MnP-type NiSi (Pnma); r2SCAN + Boltzmann transport (remark: this method missed its lab check); phonon-limited electrical resistivity along a at 295 K 8.66 micro-ohm cm; b-axis phonon-limited resistivity at 295 K 9.53 micro-ohm cm; ρph along the c axis at 295 K 9.22 micro-ohm cm; direction-averaged phonon-limited resistivity at 295 K 9.12 micro-ohm cm
L12 VRh3; r2SCAN with spin–orbit coupling + Boltzmann transport (remark: the same calculation in r2SCAN missed its lab check); phonon-limited electrical resistivity at 295 K 10.5 micro-ohm cm; phonon-limited electrical resistivity at 373 K 13.7 micro-ohm cm; phonon-limited electrical resistivity at 673 K 25.5 micro-ohm cm
LaPd2Si2 (I4/mmm); r2SCAN with spin–orbit coupling + Boltzmann transport (remark: the same calculation in r2SCAN missed its lab check); phonon-limited electrical resistivity along a at 295 K 25.7 micro-ohm cm; ρph along the c axis at 295 K 10.8 micro-ohm cm; direction-averaged phonon-limited resistivity at 295 K 17.6 micro-ohm cm
L21 Cu2TiAl; PBEsol + Boltzmann transport with electron-phonon scattering (remark: the same calculation in r2SCAN missed its lab check); phonon-limited electrical resistivity at 295 K 16.2 micro-ohm cm; carrier mean free path of the electrons at 295 K, as the ρλ product over the electron-phonon resistivity 6.99 nm